Ca2LaTaO6 (I4/m, no. 87) / PBE / mean electron effective mass 0.44 m_e